Computed values

Task: estimate the r2SCAN result for a neutral platinum vacancy defect in K2PtBr4 [P4/mmm] (under +2.4% of biaxial strain in the (001) plane (on the ordered crystal's own axes), 28-atom cell) (remark: doubtful: the moment doesn't fit the electron count, so bands are partly filled on this k-mesh).
Answer: net spin magnetic moment per cell 0.679 Bohr magnetons and highest spin magnetic moment among all atomic sites 0.114 Bohr magnetons

Task: estimate the PBEsol result for a substitutional indium impurity at the germanium site (4-fold site) in spinel Ge3N4 (8.33% In) (remark: doubtful: the moment doesn't fit the electron count, so bands are partly filled on this k-mesh).
Answer: net spin magnetic moment per cell 0.828 Bohr magnetons and highest spin magnetic moment among all atomic sites 0.081 Bohr magnetons

Q: What does PBE give for a substitutional tellurium impurity at the chlorine site in Li2ZnCl4 [I4_1/amd] (1 in 16) (remark: doubtful)?
A: The net spin magnetic moment per cell is 0.357 Bohr magnetons and the highest spin magnetic moment among all atomic sites is 0.086 Bohr magnetons.

Task: estimate the PBE result for a substitutional gallium impurity at the zinc site (site 5 of 6) in Zn6S5Te [Cm] (1 in 12) (remark: doubtful: the moment doesn't fit the electron count, so bands are partly filled on this k-mesh).
Answer: net spin magnetic moment per cell 0.552 Bohr magnetons and highest spin magnetic moment among all atomic sites 0.129 Bohr magnetons

Task: estimate the PBE result for a substitutional niobium impurity at the tin site in SrSnN2 [P4/nmm] (1 in 8) (remark: doubtful: the moment doesn't fit the electron count, so bands are partly filled on this k-mesh).
Answer: net spin magnetic moment per cell 0.704 Bohr magnetons and highest spin magnetic moment among all atomic sites 0.269 Bohr magnetons

Task: estimate the PBE result for a substitutional aluminum impurity at the silicon site (site 2 of 3) in Ge3Si3N8 [Pm] (1 in 6) (remark: doubtful).
Answer: net spin magnetic moment per cell 0.499 Bohr magnetons and highest spin magnetic moment among all atomic sites 0.205 Bohr magnetons

Task: estimate the HSE03 result for a substitutional indium impurity at the zinc site in Mg4ZnO5 [R-3m] (1 in 4) (remark: doubtful).
Answer: net spin magnetic moment per cell 0.500 Bohr magnetons and highest spin magnetic moment among all atomic sites 0.066 Bohr magnetons

Task: estimate the PBE result for a neutral rhodium vacancy defect in MgZnRh4O8 [F-43m] (28-atom cell).
Answer: net spin magnetic moment per cell 0.917 Bohr magnetons and highest spin magnetic moment among all atomic sites 0.178 Bohr magnetons

Task: estimate the r2SCAN result for a neutral zinc vacancy defect in Mg3ZnO4 [Cmmm] (32-atom cell).
Answer: net spin magnetic moment per cell 2 Bohr magnetons and highest spin magnetic moment among all atomic sites 0.206 Bohr magnetons

Task: estimate the PBE result for a substitutional nitrogen impurity at the oxygen site (site 2 of 3) in HfTi3O8 [Cmmm] (6.25% N).
Answer: net spin magnetic moment per cell 1 Bohr magnetons and highest spin magnetic moment among all atomic sites 0.451 Bohr magnetons

Task: estimate the PBE result for Sn substituting for Al in Sc2LaAlO6 [R3] (1 in 4).
Answer: net spin magnetic moment per cell 1 Bohr magnetons and highest spin magnetic moment among all atomic sites 0.332 Bohr magnetons

Q: What does r2SCAN+D3(BJ) give for a substitutional germanium impurity at the nitrogen site (site 1 of 2) in Sc2InN3 [Immm] (1 in 15)?
A: The net spin magnetic moment per cell is 1 Bohr magnetons and the highest spin magnetic moment among all atomic sites is 0.224 Bohr magnetons.

Task: estimate the PW91 result for a neutral sulfur vacancy defect (site 2 of 2) in Pb4S2SeTe [R3m] (under -2% of biaxial strain in the (0001) plane, 32-atom cell).
Answer: net spin magnetic moment per cell 0.001 Bohr magnetons and highest spin magnetic moment among all atomic sites 0.000 Bohr magnetons

Task: estimate the r2SCAN result for a neutral fluorine vacancy defect in perovskite KNiF3 (40-atom cell) (remark: doubtful).
Answer: net spin magnetic moment per cell 0.139 Bohr magnetons and highest spin magnetic moment among all atomic sites 1.678 Bohr magnetons

Q: What does r2SCAN give for a neutral Mg vacancy (site 1 of 2) in Mg2CdHgTe4 [Pm] (32-atom cell) (remark: doubtful: the moment doesn't fit the electron count, so bands are partly filled on this k-mesh)?
A: The net spin magnetic moment per cell is 1.233 Bohr magnetons and the highest spin magnetic moment among all atomic sites is 0.106 Bohr magnetons.

Task: estimate the PBE result for a neutral manganese vacancy defect in Li2MgMn3O8 [R-3m] (28-atom cell).
Answer: net spin magnetic moment per cell 11 Bohr magnetons and highest spin magnetic moment among all atomic sites 2.333 Bohr magnetons

Task: estimate the r2SCAN+D3(BJ) result for a neutral As interstitial in NaMgAs [P4/nmm] (48-atom cell).
Answer: net spin magnetic moment per cell 1 Bohr magnetons and highest spin magnetic moment among all atomic sites 0.158 Bohr magnetons

Q: What does mBJ give for a neutral Al vacancy (site 4 of 5) in InAl5N6 [Cm] (36-atom cell)?
A: The net spin magnetic moment per cell is 3 Bohr magnetons and the highest spin magnetic moment among all atomic sites is 0.544 Bohr magnetons.

Q: What does PBE+D3(BJ) give for Si substituting for Bi (site 3 of 4) in Bi4I3Br [Cm] (1 in 12)?
A: The net spin magnetic moment per cell is 0.999 Bohr magnetons and the highest spin magnetic moment among all atomic sites is 0.163 Bohr magnetons.

Task: estimate the LDA result for a neutral nitrogen vacancy defect in chalcopyrite MgSiN2 (32-atom cell) (remark: doubtful: the moment doesn't fit the electron count, so bands are partly filled on this k-mesh).
Answer: net spin magnetic moment per cell 0.783 Bohr magnetons and highest spin magnetic moment among all atomic sites 0.089 Bohr magnetons

Q: What does PBEsol give for a substitutional carbon impurity at the phosphorus site in a sheet of Ge2PBr (under +2% of biaxial strain in its plane, 1 in 8) (remark: doubtful)?
A: The net spin magnetic moment per cell is 0.248 Bohr magnetons and the highest spin magnetic moment among all atomic sites is 0.013 Bohr magnetons.

Q: What does HSE06@PBE give for a neutral tellurium vacancy defect (site 4 of 4) in WMo3Te8 [P-6m2] (36-atom cell)?
A: The net spin magnetic moment per cell is 2 Bohr magnetons and the highest spin magnetic moment among all atomic sites is 0.605 Bohr magnetons.

Q: What does r2SCAN+rVV10 give for a substitutional antimony impurity at the molybdenum site (site 3 of 4) in Mo4S7Se [P3m1] (1 in 16) (remark: doubtful: the moment doesn't fit the electron count, so bands are partly filled on this k-mesh)?
A: The net spin magnetic moment per cell is 1.104 Bohr magnetons and the highest spin magnetic moment among all atomic sites is 0.146 Bohr magnetons.

Task: estimate the LDA result for Sr substituting for Sc in ScIn2GaO6 [R3] (1 in 4).
Answer: net spin magnetic moment per cell 0.999 Bohr magnetons and highest spin magnetic moment among all atomic sites 0.096 Bohr magnetons

Q: What does TPSS give for a substitutional germanium impurity at the arsenic site in chalcopyrite MgSiAs2 (1 in 16)?
A: The net spin magnetic moment per cell is 1.001 Bohr magnetons and the highest spin magnetic moment among all atomic sites is 0.276 Bohr magnetons.

Task: estimate the RPBE result for a substitutional platinum impurity at the manganese site in MnVO4 [Cmmm] (1 in 4) (remark: doubtful).
Answer: net spin magnetic moment per cell 11.39 Bohr magnetons

Q: What does r2SCAN+D3(BJ) give for a substitutional chlorine impurity at the selenium site (site 2 of 3) in W2SSe3 [P3m1] (1 in 12) (remark: doubtful)?
A: The net spin magnetic moment per cell is 0.000 Bohr magnetons and the highest spin magnetic moment among all atomic sites is 0.000 Bohr magnetons.

Task: estimate the PBEsol result for a neutral niobium self-interstitial in YGe2NbO8 [I-4] (24-atom cell).
Answer: net spin magnetic moment per cell 0.975 Bohr magnetons and highest spin magnetic moment among all atomic sites 0.314 Bohr magnetons

Q: What does PBE give for a neutral iron-on-bismuth antisite defect (site 1 of 2) in ScBi2FeO6 [R3] (30-atom cell)?
A: The net spin magnetic moment per cell is 20 Bohr magnetons and the highest spin magnetic moment among all atomic sites is 3.976 Bohr magnetons.

Q: What does LDA give for a neutral gallium vacancy defect in Ga3PO7 [R3m] (33-atom cell)?
A: The net spin magnetic moment per cell is 3 Bohr magnetons and the highest spin magnetic moment among all atomic sites is 0.492 Bohr magnetons.

Q: What does PBE give for a neutral S vacancy in MnS [R-3m] (28-atom cell)?
A: The net spin magnetic moment per cell is 0.000 Bohr magnetons and the highest spin magnetic moment among all atomic sites is 4.055 Bohr magnetons.

Q: What does PBE give for O substituting for N in CsLaNF [R3m] (1 in 7) (remark: doubtful)?
A: The net spin magnetic moment per cell is 0.334 Bohr magnetons and the highest spin magnetic moment among all atomic sites is 0.009 Bohr magnetons.